Computed values

## amorphous In2O3, H atom (neighbours In at 1.91 Å (which has 5 O), In at 2.08 Å (5 O); nearest O at 2.65 and 2.69 Å) at an O vacancy holding one H (charge +1; as H on metal; the missing O was bonded to 4 In; nearest metals In at 2.1 Å, In at 2.1 Å, In at 2.4 Å, In at 2.5 Å and In at 3.5 Å)
r2SCAN results
remark: such values missed their lab check, which had only other elements; a learned potential made the glass
²H NMR quadrupolar coupling parameter C_Q: 0.032 MHz
η (EFG): 0.63

## corundum (Al2O3), C_O, spin magnetic moments of 0 and 1 μB in charge states +6 and +5, respectively, metastable in charge state +5
r2SCAN results
remark: it has rearranged away from the named sites; one charge is never the lowest (negative U); the same atoms are lower as another defect; an unsure charge correction; this method missed its lab check
(6+/5+) thermodynamic transition level above the valence band edge: 1.73 eV
(6+/5+) thermodynamic transition level below the conduction band edge: 5.43 eV

## bare Ir(111) substrate, ordered monolayer of the sulfonic acid C12H26O3S (R-SO3H → RSO3* + ½ H2, R = dodecyl), molecules packed at 5.24 per nm², 1 to a cell
rev-vdW-DF2 results
number of gauche defects in the tails: 0 per cell
number of adsorbate–surface bonds averaged over the molecules: 3 per molecule
average O(molecule)–Ir(surface) bond distance: 2.28 Å

## α-quartz SiO2 (P3_221), C_O-V_O associate, μ_tot(q = 0) = 2 μB, μ_tot(q = -1) = 1 μB
r2SCAN results
remark: the spin is unsure; a lower electronic state was found; from an extrapolated curve; such barriers missed their lab check, and real ones can be far lower
classical electron-capture energy barrier from the crossing of the configuration-coordinate curves, initial charge 0: 0.79 eV
classical hole-capture energy barrier from the crossing of the configuration-coordinate curves, initial charge -1: 1.45 eV

## anatase TiO2, Ni_Ti, μ_tot(q = +2) = 2 μB, μ_tot(q = +1) = 1 μB
r2SCAN results
remark: the same atoms are lower as another defect; one charge would lose its carrier to a band; the host also self-traps holes; from an extrapolated curve; such barriers missed their lab check, and real ones can be far lower
classical hole-capture energy barrier from the crossing of the configuration-coordinate curves, initial charge +1: 0.22 eV
Marcus barrier for hole capture in charge state +1: 0.20 eV

## gas-phase formation of Ta(CH3O)2(CH3)3 and HCl from Ta(CH3O)(CH3)3Cl and CH3OH by protonolysis
transition-state theory with Eckart tunneling on ωB97M-V//ωB97X-D3(BJ) results
remark: this method missed its lab check on rates
log10 of the per-collision reaction probability at 100 °C in the high-pressure limit: -7.7
log10 of the per-collision reaction probability at 200 °C in the high-pressure limit: -7.2
log10 of the per-collision reaction probability at 300 °C in the high-pressure limit: -6.8
log10 of the per-collision reaction probability at 400 °C in the high-pressure limit: -6.5

## SiHOC(CH3)(CHC(CH3)(O))(a) → SiOC(CH3)(CHC(CH3)(O))(a) + H(a) over ScSi(010) (Sc/Si-terminated, axes c < a < b)
RPBE//rev-vdW-DF2 results
remark: not checked against measurements
reaction energy with each species adsorbed separately: -0.03 eV

## amorphous GaZnO_x (Ga/Zn = 5/1), O atom (bonded to 3 Ga at 1.85 to 2.00 Å), melt-quench model no. 4, without defects
r2SCAN results
remark: such values missed their lab check; a learned potential made the glass
oxygen-17 quadrupolar coupling C_Q: 4.22 MHz
η (EFG): 0.65

## amorphous In-Ga-Zn oxide (In:Ga:Zn = 1:2:1), O atom (neighbours Ga at 1.85 Å (which has 4 O), In at 2.01 Å (5 O), In at 2.09 Å (5 O)), defect-free, quenched sample 5, 1 eV broadening, energy scale calibrated to ZnO's measured peak
r²SCAN with a full core hole results
remark: such values missed their lab check; a learned potential made the glass
O K-edge absorption threshold (taken at a cross-section of 0.25 Mb): 532.06 eV
intensity-weighted mean energy of the O K-edge absorption (528–548 eV): 538.88 eV
photon energy of the 1st of 4 absorption maxima at the oxygen K edge: 534.4 eV
energy position of oxygen K-edge XANES peak 2 of 4: 537.3 eV
O K-edge absorption peak energy (3rd of 4 peaks): 541.1 eV
photon energy of the 4th of 4 absorption maxima at the oxygen K edge: 543.7 eV

## adsorbate-free Ta(110), band of the bend of CH bonded to two C and Ru (mixed with the C-C stretch of CH bonded to two C and Ru; the highest in wavenumber of 6 such; 2 modes per cell) at the reacting site after the step RuCp2 → Ru(C5H5)* + C5H5*, simulation cell of 1.2 nm²
PBEsol results
remark: such values missed their lab check in r2SCAN+rVV10; the product may have lower forms
intensity-weighted average harmonic wavenumber: 1403 cm^-1

## gas-phase dissociation ScCp2Br → ScCp2 + Br
ωB97M-V//ωB97X-D3(BJ) results
remark: not checked against measurements
bond cleavage energy at 0 K: 4.26 eV

## H atom transfer from adsorbed NH2 to the Si-terminated Mo5Si3(110) surface, leaving NH*
rev-vdW-DF2 results
remark: this method missed its lab check
activation barrier relative to the adsorbed reactant: 1.33 eV

## the reaction AlH(CH3)I* → Al(CH3)I* + H* on Al/Cu-terminated η2-CuAl(001) (axes b < c < a)
optB88-vdW//rev-vdW-DF2 results
remark: the same calculation in rev-vdW-DF2 missed its lab check; no saddle was found on the path
peak energy of the proposed reaction pathway with respect to the adsorbed reactant: 0.52 eV
peak energy of the proposed reaction pathway with respect to the gaseous reactant: -1.72 eV

## reactant complex of the gas-phase protolysis YCp3 + CH3OH → Y(CH3O)Cp2 + CpH, multiplicity = 1
ωB97X-D3(BJ) results
H–C separation for the bond created by the reaction: 2.53 Å
Mayer bond order (MBO) of the H–C bond created during the reaction: 0.00

## Ir/Nb(110), single adatom at a close-packed step
r²SCAN+rVV10 results
remark: this method missed its lab check on metal adatoms; the adatom is metastable, as it's lower once it enters or rearranges the surface; the slab's magnetism may be an artefact
adsorption energy at the step foot, relative to the free atom (negative = bound): -8.392 eV

## a free-standing (-101) film of 8 cation layers cut from monoclinic (P21/c) Hf0.5Zr0.5O2, Hf and Zr in alternate planes, with 1 NH3 taken up on each face per 35 Å² cell
HSE06 on r²SCAN+rVV10 geometries results
remark: not checked against measurements; sensitive to the arrangement of H; the k-mesh can miss a band edge
χ (bulk CBM, two-surface average): 0.93 eV